Computed values

clean monoclinic WO$_{3}$(001), ordered monolayer of the alcohol C4H10O (R-OH → RO* + H*, R = butyl, H* on a surface anion), packing density 3.69 molecules/nm², 2 per supercell by rev-vdW-DF2 (remark: not checked against measurements; protons moved, so the layer isn't quite the equation's product) -> reaction energy per molecule (from the uncoated surface and the gas, negative if favourable) -1.51 eV, reaction energy per area (from the uncoated surface and the gas, negative if favourable) -5.6 eV/nm²
C6* (chain) → 2 CCC* on Rh(211), chain-C6: a chain of bare carbon atoms by optB88-vdW//rev-vdW-DF2 (remark: the same calculation in rev-vdW-DF2 missed its lab check) -> activation barrier from the adsorbed reactant 1.37 eV
amorphous SiO2 with 4.1 OH per nm², reaction O-H* + HfCp2Cl2 → O-Hf(C5H5)2Cl* + HCl (HfCp2Cl2 = dichlorobis(cyclopentadienyl)hafnium) at a full inhibitor layer of (dimethylamino)trimethylsilane (bound by SiMe3(NMe2) + H* → SiC3H9* + C2H7N; 2.8 per nm²), less one molecule per cell,, 1.45 nm² cell, gas at 10 Pa by transition-state theory on r²SCAN+rVV10 (remark: not checked against measurements; one patch of a glass that a learned potential made; the slab has a lower form; with estimated vibrations) -> Arrhenius activation energy of the reaction from the adsorbed state (250 °C) 1.41 eV, log10 of the prefactor of the reaction from the adsorbed state in s⁻¹ (250 °C) 11.7, log10 of the rate constant of the reaction from the adsorbed state in s⁻¹ (250 °C) -1.8, log10 of the reverse rate constant in s⁻¹ (250 °C) 12.3, Arrhenius activation energy of desorption of the gaseous product (250 °C) 0.32 eV, log10 of the prefactor of desorption of the gaseous product in s⁻¹ (250 °C) 15.6
gas-phase reaction Cu(OiPr) → Cu + OiPr by PBE0-D3(BJ) -> Cu-O distance to the leaving ligand in the reactant 1.774 Å, total Wiberg-Mayer bond order to the leaving ligand 0.68, relaxed force constant of the bond that breaks 278 N/m, Bader charge on the leaving ligand in the reactant -0.55 e, electronic dissociation energy to unrelaxed fragments 244 kJ/mol
Ti(HCl)(NH$_{2}$)Cl* dissociation into Ti(NH$_{2}$)Cl* and HCl* on the N/Ti-terminated TiN(100) surface by harmonic transition-state theory on optB88-vdW//rev-vdW-DF2 (remark: the same calculation in rev-vdW-DF2 missed its lab check on barriers; freeing the products takes more than this barrier; a reactant or product has no intact minimum; further bonds break past the saddle) -> log10 of the forward rate constant in s⁻¹ (200 °C) 12.3, log10 of the forward rate constant in s⁻¹ (300 °C) 12.3, log10 of the forward rate constant in s⁻¹ (400 °C) 12.4
Si(110), with one H on each top Si atom by HSE06//r²SCAN+rVV10 (remark: a thin slab's edges, which may be those of its other face) -> valence band maximum relative to the vacuum level -5.05 eV, conduction band minimum relative to the vacuum level -3.40 eV
polar Pca2₁ Hf$_{0.5}$Zr$_{0.5}$O$_{2}$ containing Gd on 6.25% of cation sites together with compensating O-site vacancies on 1.56% of O sites, (111) thin film, +3% epitaxial strain, one Hf$_{15}$Zr$_{15}$Gd$_{2}$O$_{63}$ SQS supercell, lowest unconstrained path found for ferroelectric switching of 32 f.u. by r2SCAN (remark: not checked against measurements) -> switching barrier 9.9 meV per formula unit
nitrogen substituting for oxygen in amorphous gallium zinc oxide with Ga:Zn = 1:5, oxygen position formerly bound to four zinc atoms at 1.82, 2.05, 2.12 and 2.18 Å, Fermi level at the bottom of the conduction band, relative to half a molecule each of N$_{2}$ and O$_{2}$ by DD-PBE0 (remark: a learned potential made the glass; not checked against measurements, and a related check on crystals missed; a single hole may be bound too weakly; one site in one model) -> formation energy (charge 0) 4.48 eV
complex of one oxygen vacancy and 2 additional fluorine atoms near the boundary between an amorphous Al$_{2}$O$_{3}$ film and bixbyite-phase In$_{2}$O$_{3}$(001), at a depth of 7.3 Å from interface 1 in bixbyite In$_{2}$O$_{3}$ by r2SCAN (remark: one site in one model; not checked against measurements) -> binding energy (positive if bound) relative to 2 free F atoms (charge 0 before and after) 9.79 eV, binding energy (positive if bound) relative to 2 free F atoms (Fermi level at the VBM of bixbyite In2O3) 5.96 eV, binding energy (positive if bound) relative to 2 free F atoms (Fermi level at mid-gap of bixbyite In2O3) 7.63 eV, binding energy (positive if bound) relative to 2 free F atoms (Fermi level at the CBM of bixbyite In2O3) 9.29 eV
amorphous InGaZnO4 (cooled at 3 K/ps), In atom (neighbours O at 2.05, 2.14, 2.15, 2.15 and 2.31 Å; nearest metal Zn at 2.97 Å; 2.11 Å from the defect) with the most spin in its sphere at an O vacancy holding one H (charge 0; as H on metal; the missing O was bonded to 3 In; nearest metals In at 2.1 Å, In at 2.1 Å, In at 2.2 Å, Zn at 2.9 Å and Ga at 3.5 Å) by LAK on r²SCAN geometries (remark: not checked against measurements; a learned potential made the glass; it may ionize in a larger cell; the isotropic part lacks core polarization; this form is never the stable one in HSE06) -> isotropic ¹¹⁵In hyperfine coupling 1059 MHz, principal ¹¹⁵In hyperfine value (smallest in size) 1010 MHz, principal ¹¹⁵In hyperfine value (middle in size) 1012 MHz, principal ¹¹⁵In hyperfine value (largest in size) 1155 MHz
SiH$_{4}$ adsorbate on a hydroxylated Y$_{2}$O$_{3}$(111) surface (bixbyite structure) with a bridging OH coverage of 3.1 per nm², non-dissociative adsorption, θ = 0.52 nm⁻² by r²SCAN+rVV10 -> deformation energy of the surface 0.34 eV, deformation energy of the adsorbate 1.00 eV, interaction energy of the deformed adsorbate and surface -2.23 eV, nonlocal dispersion term of the adsorption energy -0.21 eV, zero-point energy change on adsorption 0.06 eV, highest harmonic wavenumber of the adsorbate 1997 cm-1
wurtzite Al0.75Sc0.25N with O on 6.25% of the anion sites and compensating vacancies on 2.08% of the cation sites, (0001) film at -3% biaxial strain, one quasi-random Al35Sc12N45O3 cell by r²SCAN+rVV10 -> effective coordination number of O 2.8, mean bond length of O 1.860 Å
gas-phase insertion WH2Cp2 + SiCl2 → WH(SiHCl2)Cp2 by ωB97M-V//ωB97X-D3(BJ) -> Eckart tunneling factor at the highest transition state (100 °C) 1.2, Eckart tunneling factor at the highest transition state (200 °C) 1.1, Eckart tunneling factor at the highest transition state (300 °C) 1.1, Eckart tunneling factor at the highest transition state (400 °C) 1.1
thermal ALD of NiSi2 on Si-terminated NiSi2(111) from Ni(dmap)2, then Si3H8, doses: 10 Pa for 2 s then 100 Pa for 10 s, with 5 s purges, dmap: 1-dimethylamino-2-propoxide by a mean-field microkinetic model on r²SCAN+rVV10//rev-vdW-DF2 (worse than guessing on published processes) (remark: this model missed its lab check; growth from the precursor alone may be false; the model has no sink for the precursor's carbon, so any that stays limits growth; saturation is unsure, as dense layers rebuild the surface; no growth of NiSi2, with solid SiO2 favoured; that may be false, as this functional puts deposition too far uphill) -> net Ni growth per cycle (100 °C) 0.00 atoms/nm², net Si growth per cycle (100 °C) 0.00 atoms/nm², net Ni growth per cycle (200 °C) 0.00 atoms/nm², net Si growth per cycle (200 °C) 0.00 atoms/nm², net Ni growth per cycle (400 °C) 0.00 atoms/nm², net Si growth per cycle (400 °C) 0.00 atoms/nm²
elementary step CH$_{3}$C(CH)CHC(CH$_{3}$)CH$_{2}$O* + * → CH$_{3}$C(C)CHC(CH$_{3}$)CH$_{2}$O* + H* on Ru(0001) by rev-vdW-DF2 -> C-H distance in the transition state (breaking bond) 1.57 Å, magnitude of the transition state's imaginary frequency (rigid slab) 796 cm-1, net Bader charge on the adsorbate in the transition state -1.12 e, zero-point correction to the forward barrier -0.10 eV
12.5 cat.% Gd + 6.25 cat.% Ce co-doped tetragonal HfO$_{2}$ (P42/nmc) with compensating O vacancies on 3.12% of O sites, no applied stress, one SQS realization with cell contents Hf$_{26}$Gd$_{4}$Ce$_{2}$O$_{62}$ by r2SCAN (remark: the same calculation in r2SCAN+rVV10 missed its lab check; the polar phase is strongly distorted; the tetragonal cell is distorted, and is tetragonal only on average) -> energy relative to the polar Pca21 phase -11.2 meV per formula unit
amorphous Ta$_{2}$O$_{5}$ surface with an OH density of 4.7 nm⁻², reaction Mo(cht)(CO)3 → Mo(cht)(CO)2* + CO (Mo(cht)(CO)3 = tricarbonyl(cycloheptatriene)molybdenum), A = 1.27 nm² per cell by ωB97M-V//r²SCAN+rVV10 (remark: r2SCAN+rVV10 missed its lab check on barriers; one patch of a glass that a learned potential made; other bonds change too; the slab has a lower form) -> activation barrier (from the adsorbed state) 1.57 eV, transition-state energy (relative to the separated reactants) 0.13 eV
[Hf(OH)$_{4}$(H$_{2}$O)$_{2}$](aq) + C$_{5}$H$_{8}$O$_{2}$ ⇌ [Hf(C$_{5}$H$_{7}$O$_{2}$)(OH)$_{3}$(H$_{2}$O)](aq) + 2 H$_{2}$O, ligand, in any protonation state: acetylacetonate by DLPNO-CCSD(T)/CBS//B3LYP-D4 plus ωB97M-V/SMD solvation with no outer waters (remark: not checked against measurements, and ωB97M-V/SMD's mean absolute error on binding constants is 8.1 log units) -> log10 of the equilibrium constant at 25 °C 7.1
perovskite compound SrHfO$_{3}$, (111)-oriented film under -2% biaxial strain, space group P21/c, pseudocubic axes with a ≤ b ≤ c, single domain, 0 K, constant strain by LDA (remark: not checked against measurements) -> permittivity between fields of ±1 MV/cm (normal to the film) 27.8, polarization induced by 1 MV/cm (normal to the film) 2.37 μC/cm², energy density stored at 1 MV/cm (normal to the film) 1.19 J/cm³
the gas-phase dissociative electron attachment e⁻ + SiHMeCl2 → SiMeCl2⁻ + H by ωB97M-V//ωB97X-D3(BJ) (remark: not checked against measurements) -> thermochemical threshold energy at 0 K 1.67 eV
clean Cu(111) surface, reaction Hf(OtBu)4 → C16H35HfO4* + H* (by C-H scission; Hf(OtBu)4 = tetrakis(tert-butoxo)hafnium) at a full inhibitor layer of butylphosphonic acid (bound by BuPO3H2 → PC4H10O3* + ½ H2; 5.4 per nm²), 1.48 nm² supercell, gas pressure 10 Pa by transition-state theory on optB88-vdW//r²SCAN+rVV10 (remark: not checked against measurements; a surface atom is drawn up, over an unknown barrier; from a constrained structure, not a true saddle; with estimated vibrations) -> Arrhenius activation energy of the reaction from the adsorbed state (250 °C) 2.87 eV, log10 of the rate constant of the reaction from the adsorbed state in s⁻¹ (250 °C) -16.0, log10 of the reaction probability per collision (250 °C) -29.1
polar orthorhombic HfO$_{2}$ (space group 29) with a cation-site Si fraction of 6.25%, (111) epitaxial film, -1% biaxial strain, alloy modeled by one Hf$_{30}$Si$_{2}$O$_{64}$ SQS by r²SCAN+rVV10 -> density 10.201 g/cm³, effective polar phonon frequency 297 cm-1
β-gallia, P interstitial defect, growth conditions chosen to minimise the dopant's formation energy, P chemical potential -0.64 eV referenced to the element by r²SCAN with HSE06 band edges (remark: a lower state may be missing; not checked against measurements) -> formation energy with Fermi level at valence band top (charge +2) -0.39 eV, formation energy with Fermi level at valence band top (charge +1) 1.85 eV, formation energy with Fermi level at valence band top (charge 0) 5.74 eV, formation energy with Fermi level at valence band top (charge -1) 8.40 eV
HfZrO4 (Cmmm), Co on Zr's site by r2SCAN (remark: this charge state isn't settled) -> distance from the Co atom to its nearest neighbour, O (charge +3) 1.85 Å, displacement of the Co atom from the lattice site (charge +3) 0.00 Å